{"formula": "Zn₃CdS₂Te₂", "sg": "P-4m2, tetragonal", "case": "+0.8% biaxial strain in the (001) plane", "xc": "DFT (PBE)", "mean electron effective mass [electron masses]": 0.09}
{"formula": "WSnO₅", "sg": "I4mm, tetragonal", "xc": "vdW-DF-cx", "mean electron effective mass [electron masses]": 0.95}
{"formula": "Al₃GaO₆", "sg": "Cm, monoclinic", "case": "+0.8% uniaxial strain along [001]", "xc": "DFT (PBEsol)", "mean electron effective mass [electron masses]": 0.35}
{"formula": "ScMg₄RbAs₄", "sg": "P2/m, monoclinic", "case": "+3% biaxial strain in the (001) plane, other dimensions held", "xc": "DFT (PBE)", "remark": "doubtful", "mean electron effective mass [electron masses]": 0.44}
{"formula": "Zn₄Cd₂S₃Te₃", "sg": "Cm, monoclinic", "xc": "r2SCAN meta-GGA", "mean electron effective mass [electron masses]": 0.14}
{"formula": "Mg2SnGeO6", "sg": "R3", "xc": "DFT (PBEsol)", "mean electron effective mass [electron masses]": 0.32}
{"formula": "PdNa₂C₂", "sg": "P-3m1, trigonal", "case": "at 5 GPa", "xc": "BLYP", "mean electron effective mass [electron masses]": 0.23}
{"formula": "WMoTe4", "sg": "P-3m1", "case": "+0.8% biaxial strain in the (0001) plane", "xc": "rev-vdW-DF2", "mean electron effective mass [electron masses]": 0.52}
{"formula": "beta-V₂Zn₂O₇", "sg": "C2/m, monoclinic", "case": "at 3 GPa", "xc": "DFT (PBE)", "mean electron effective mass [electron masses]": 1.35}
{"formula": "In3GaN4", "sg": "Pc", "xc": "r2SCAN meta-GGA", "mean electron effective mass [electron masses]": 0.05}
{"formula": "Hg₄MgS₅", "sg": "R3m, rhombohedral", "xc": "DFT (PBE)", "remark": "doubtful: the gap is so narrow that the bands may be inverted", "mean electron effective mass [electron masses]": 0.04}
{"formula": "NbTaO₅", "sg": "P1, triclinic", "xc": "DFT (PBEsol)", "remark": "doubtful", "mean electron effective mass [electron masses]": 2.29}